First-principles data

1. ordered MgSn0.5Ge0.5N2 (Pmn2_1): HSE06 computed band gap 2.77 eV
2. Cu9SbAs2S12 (I-42m): HSE06 computed band gap 1.09 eV
3. Hg3SeS2 (Cc): HSE06 computed band gap 0.14 eV
4. AgAlCr4Te8 (F-43m): HSE06 computed band gap 0.42 eV
5. K4(CO3)2·3H2O (C2/c): GW (G₀W₀@r²SCAN) computed band gap 7.80 eV
6. BaBi2O4 (C2/m): evGW0 computed band gap 4.73 eV
7. ReFe15P64 (C2): HSE06 computed band gap 1.01 eV
8. Ca7Pd8GaTe8O48 (P1): r²SCAN computed band gap 0.60 eV
9. Al2Te5 (C2/m): G0W0 with spin-orbit coupling computed band gap 1.54 eV
10. boron trisulfide (P2_1/c): r²SCAN+rVV10 computed band gap 2.26 eV; vs experiment: B2S3 (phase not stated): band gap = 3.7 eV
11. Sr24Ca7PtO32 (Amm2): PBE0 computed band gap 3.78 eV
12. Mg2CdSe3 (C2/m): r²SCAN+rVV10 computed band gap 1.37 eV